Simulation summary

[transition-state theory on rev-vdW-DF2//r2SCAN+rVV10 (no better than guessing on published processes)] bare Cu(111) versus amorphous SiO2 with 4.1 OH per nm², initial uptake of methoxo(methyl)bis(methylcyclopentadienyl)hafnium after the inhibitor 3-hexyne (100 Pa; a full layer wherever it stays), precursor at 10 Pa (remark: this method missed its lab check on sticking probabilities; first steps on ideal surfaces, not a film's selectivity; one patch of a glass that a learned potential made; the limits are for a further step that takes 1 s or no time; the reference surface relaxed to a lower form; the slab has a lower form; this approach missed its lab check on selectivity; uptake on Cu(111) is rough): lower limit of log10 of the uptake rate on Cu(111) over that on SiO2 (150 °C) = -11.7, lower limit of log10 of the uptake rate on Cu(111) over that on SiO2 (350 °C) = -8.3, upper limit of log10 of the uptake rate on Cu(111) over that on SiO2 (150 °C) = -3.4, upper limit of log10 of the uptake rate on Cu(111) over that on SiO2 (350 °C) = -2.7